First-principles data

According to ωB97X-D3(BJ), the pre-reaction complex for the gas-phase reaction MoO₂Cl₂ + C₆H₅OH → MoO(OC₆H₅)(OH)Cl₂ (singlet; second reactant: a molecular model of a phenolic hydroxyl; surface modeled: an oxidised carbon mask, or a resist) has a scissile H–O bond distance of 0.97 angstrom, a Mayer bond order of the H–O bond broken in the reaction of 0.94, a separation of the molybdenum and oxygen atoms between which the reaction forms a bond of 2.58 angstrom, a Mo-O Mayer bond order (bond formed by the reaction) of 0.16, a separation of the hydrogen and oxygen atoms between which the reaction forms a bond of 2.49 angstrom and a H-O Mayer bond order (bond formed by the reaction) of 0.00. At the ωB97X-D3(BJ) level, the gas-phase reaction Hf(CH3O)3Cp + HOSiH2OSiH2OH → Hf(OSiH2OSiH2OH)(CH3O)2Cp + CH3OH (second reactant: a molecular model of a pair of neighbouring silanols; surface modeled: silica) shows a length of the newly formed H–O bond in the second product of 0.96 angstrom and a Mayer bond order of the new H-O bond in the second product of 0.98. According to ωB97X-V, the transition state of the gas-phase silylation MoO2(acac)2 + SiH4 → MoO2(SiH3)(acac) + Hacac (singlet path; Hacac: acetylacetone (enol), acac: acetylacetonate) has an interatomic distance R(H-O) of the incipient bond of 1.39 angstrom and a Mayer bond order of the forming H-O bond of 0.25. According to ωB97X-D3(BJ), the gas-phase addition MoOCl4 + CH3OH → Mo(CH3O)(OH)Cl4 has a r_H–O (broken bond, product geometry) of 4.13 angstrom, a product Mayer bond order for the broken hydrogen–oxygen bond of 0.00, a r_Mo–O (new bond, product geometry) of 1.79 angstrom, a Mayer's bond order for the new molybdenum-oxygen bond in the reaction product of 1.21, a r_H–O (new bond, product geometry) of 0.97 angstrom and a Mayer's bond order for the new hydrogen-oxygen bond in the reaction product of 0.93. At the ωB97X-D3(BJ) level, an intermediate of the gas-phase silylation Ir(acac)(CO)2 + SiHCl3 → Ir(SiCl3)(CO)2 + Hacac (singlet, whose only reacting bonds are the old Ir-O and the new Ir-Si; Hacac: acetylacetone (enol), acac: acetylacetonate) shows a separation of the hydrogen and oxygen atoms between which the reaction forms a bond of 2.56 angstrom and a H-O Mayer bond order (bond formed by the reaction) of 0.00. According to ωB97X-D3(BJ), the transition state of the gas-phase reaction Ru(chd)(CO)2 + HOSiH2OSiH2OH → RuH(OSiH2OSiH2OH)(chd)(CO)2 (singlet path; second reactant: a molecular model of a pair of neighbouring silanols; surface modeled: silica; chd: 1,3-cyclohexadiene) has a d(H–O) of the breaking bond of 1.45 angstrom, a MBO of the breaking H–O bond of 0.23, an interatomic distance R(Ru-H) of the incipient bond of 1.61 angstrom, a Mayer bond order of the forming Ru-H bond of 0.59, an interatomic distance R(Ru-O) of the incipient bond of 2.19 angstrom and a Mayer bond order of the forming Ru-O bond of 0.41. At the ωB97X-D3(BJ) level, the reactant complex of the gas-phase reaction CoCp(CO) + SiF(OH)(OSiH3)2 → CoH(OSiF(OSiH3)2)Cp(CO) (triplet; second reactant: a molecular model of a silanol beside a fluoride; surface modeled: silica) shows a scissile H–O bond distance of 0.96 angstrom, a Mayer bond order of the H–O bond broken in the reaction of 0.92, a separation of the cobalt and hydrogen atoms between which the reaction forms a bond of 2.78 angstrom, a Co-H Mayer bond order (bond formed by the reaction) of 0.00, a separation of the cobalt and oxygen atoms between which the reaction forms a bond of 2.42 angstrom and a Co-O Mayer bond order (bond formed by the reaction) of 0.12. At the ωB97X-D3(BJ) level, the transition state of the gas-phase reaction Mo(CO)5 + SiF(OH)(OSiH3)2 → MoH(OSiF(OSiH3)2)(CO)5 (singlet path; second reactant: a molecular model of a silanol beside a fluoride; surface modeled: silica) shows a d(H–O) of the breaking bond of 1.51 angstrom, a MBO of the breaking H–O bond of 0.19, an interatomic distance R(Mo-H) of the incipient bond of 1.72 angstrom, a Mayer bond order of the forming Mo-H bond of 0.50, an interatomic distance R(Mo-O) of the incipient bond of 2.21 angstrom and a Mayer bond order of the forming Mo-O bond of 0.41. According to ωB97X-D3(BJ), the product complex of the gas-phase reaction Si(CH3)3(OCH3) + Si(OH)(NH2)3 → Si(CH3)3(OSi(NH2)3) + CH3OH (singlet; second reactant: a molecular model of a silanol on nitride; surface modeled: silicon nitride) has a separation of the hydrogen and oxygen atoms between which the reaction forms a bond of 0.98 angstrom and a H-O Mayer bond order (bond formed by the reaction) of 0.90. At the ωB97X-D3(BJ) level, the gas-phase transition state leading from H₂O + SiF(OSiH₃)₃ to HF + Si(OH)(OSiH₃)₃ (singlet path; second reactant: a molecular model of a fluoride; surface modeled: silica) shows a d(H–O) of the breaking bond of 1.07 angstrom, a MBO of the breaking H–O bond of 0.66, a d(Si–F) of the breaking bond of 2.04 angstrom, a MBO of the breaking Si–F bond of 0.48, an interatomic distance R(H-F) of the incipient bond of 1.34 angstrom and a Mayer bond order of the forming H-F bond of 0.27. According to ωB97X-D3(BJ), the reactant complex of the gas-phase reaction CH3C(O)OH + SiCl(OSiH3)3 → HCl + Si(OSiH3)3(OC(O)(CH3)) (singlet; second reactant: a molecular model of a chloride; surface modeled: silica) has a scissile H–O bond distance of 0.98 angstrom, a Mayer bond order of the H–O bond broken in the reaction of 0.94, a scissile Si–Cl bond distance of 2.04 angstrom, a Mayer bond order of the Si–Cl bond broken in the reaction of 1.21, a separation of the hydrogen and chlorine atoms between which the reaction forms a bond of 4.57 angstrom and a H-Cl Mayer bond order (bond formed by the reaction) of 0.00. According to ωB97X-D3(BJ), the transition state of the gas-phase protolysis Ir(acac)(cod) + HI → Ir(cod)I + Hacac (singlet path; Hacac: acetylacetone (enol), acac: acetylacetonate, cod: 1,5-cyclooctadiene) has an interatomic distance R(H-O) of the incipient bond of 1.20 angstrom and a Mayer bond order of the forming H-O bond of 0.41. At the ωB97X-D3(BJ) level, the gas-phase reaction Ru(chd)(CO)2 + Si(OH)(OSiH3)3 → RuH(OSi(OSiH3)3)(chd)(CO)2 (second reactant: a molecular model of a lone silanol; surface modeled: silica; chd: 1,3-cyclohexadiene) (remark: the path may end in a higher isomer of the product) shows a r_H–O (broken bond, product geometry) of 3.68 angstrom, a product Mayer bond order for the broken hydrogen–oxygen bond of 0.00, a r_Ru–H (new bond, product geometry) of 1.59 angstrom, a Mayer's bond order for the new ruthenium-hydrogen bond in the reaction product of 0.79, a r_Ru–O (new bond, product geometry) of 2.13 angstrom and a Mayer's bond order for the new ruthenium-oxygen bond in the reaction product of 0.49. At the ωB97X-D3(BJ) level, the gas-phase reaction H2O + cyclo[CH2SiH2CH2SiH2] → CH3SiH2CH2SiH2OH (second reactant: a molecular model of a carbosilane ring of two Si; surface modeled: a low-k organosilicate) shows a H–O bond distance (reacting bond, first reactant) of 0.96 angstrom, a H-O Mayer BO (reacting bond, reactant 1) of 1.00, a r(Si-C) for the reacting bond of reactant 2 of 1.89 angstrom, a second-reactant Mayer bond order for the Si–C bond that undergoes reaction of 1.03 and a partial atomic charge (Hirshfeld) on the reacting silicon of the second reactant of 0.34 e. At the ωB97X-D3(BJ) level, the transition state of the gas-phase protolysis Pt(acac)2 + HCl → Pt(acac)Cl + Hacac (singlet path; Hacac: acetylacetone (enol), acac: acetylacetonate) shows an interatomic distance R(H-O) of the incipient bond of 1.13 angstrom and a Mayer bond order of the forming H-O bond of 0.52. According to ωB97X-V, the transition state of the gas-phase reaction MoOF4 + C6H5OH → Mo(OC6H5)(OH)F4 (singlet path; second reactant: a molecular model of a phenolic hydroxyl; surface modeled: an oxidised carbon mask, or a resist) has a d(H–O) of the breaking bond of 1.27 angstrom, a MBO of the breaking H–O bond of 0.35, an interatomic distance R(Mo-O) of the incipient bond of 2.06 angstrom, a Mayer bond order of the forming Mo-O bond of 0.64, an interatomic distance R(H-O) of the incipient bond of 1.17 angstrom and a Mayer bond order of the forming H-O bond of 0.53.